DFT results

Formula, System, Method, Remark, Result
W(110) (clean surface), "reaction [C7H5O]* + HfCp(NMe2)3 → NMe2* + [C7H5O]Hf(C5H5)(NMe2)2* (HfCp(NMe2)3 = (cyclopentadienyl)tris(dimethylamido)hafnium) at a full inhibitor layer of benzaldehyde (bound by benzaldehyde → C7H5O* + ½ H2; 2.0 per nm²), 1.48 nm² of surface per supercell", r²SCAN+rVV10, -, "d_TS(Hf–O), reacting atoms 2.41 Å; d_TS(Hf–N), reacting atoms 2.41 Å; d_TS(N–W), reacting atoms 2.71 Å"
Ru(0001) (clean surface), "reaction Hf(OtBu)4 → Hf(OtBu)3* + OtBu* (Hf(OtBu)4 = tetrakis(tert-butoxo)hafnium) at a full inhibitor layer of aniline (bound by aniline → C6H6N* + ½ H2; 1.9 per nm²), less one molecule per cell,, 1.57 nm² of surface per supercell", r²SCAN+rVV10, -, "d_TS(Hf–O), reacting atoms 3.03 Å; d_TS(O–Ru), reacting atoms 2.14 Å"
a-Si3N4 surface bearing 4.3 NH2 groups and 4.3 NH groups per nm², "reaction [C5H9O2]* + HfCl4 → Cl* + [C5H9O2]HfCl3 at a full inhibitor layer of pivalic acid (bound by tBuCOOH + NH2* → C5H9O2* + NH3; 3.4 per nm²), less one molecule per cell,, 1.16 nm² of surface per supercell", r²SCAN+rVV10, an unconfirmed saddle; one patch of a glass that a learned potential made; the slab has a lower form, "d_TS(Hf–O), reacting atoms 2.22 Å; d_TS(Cl–Si), reacting atoms 2.78 Å; d_TS(Hf–Cl), reacting atoms 2.46 Å; d_TS(O–Si), reacting atoms 2.71 Å"